In3Ti4Hf2 (C2/m), (100)-oriented surface, 6.9 Å film by r²SCAN+D3(BJ) => density of states within about 0.2 eV of the Fermi energy 1.006 states/eV per atom
Ru2MgGe2 (P4/mbm), neutral ruthenium on the magnesium site (RuMg), 30-atom cell, from the pure elements by DFT-PBEsol => ΔEf 0.7 eV
VRb2F2Cl4 (C2/m), oxygen-on-chlorine substitution (O_Cl) (site 1 of 2), 1 in 16 by r²SCAN+D3(BJ)-ATM (remark: doubtful: it includes the strain energy of another functional's geometry) => substitution energy E_sub -0.3 eV
IrAsTe (Pmn21), (100)-oriented surface, 13.8 Å film by DFT-r2SCAN => work function φ 4.9 eV
Sn2AlPt9 (P4/mmm), neutral aluminum on the tin site (AlSn), 24-atom cell, from the pure elements by DFT-PBEsol => ΔEf -1.1 eV
Li2O (P42/mnm), (001) surface, 13.8 Å film by mTASK => valence band maximum below the vacuum level 4.7 eV
CuRhYLa, (110) thin film, about 10 Å thick, with Pr for the outermost La by DFT-PBEsol => density of states within about 0.2 eV of the Fermi energy 1.683 states/eV per atom, spin polarization near the Fermi level 50.01 %, largest on-site spin moment 2.087 Bohr magnetons
AlRu3IrTa3 (I4mm) by optB86b-vdW => density of states within about 0.4 eV of the Fermi energy 0.571 states/eV per atom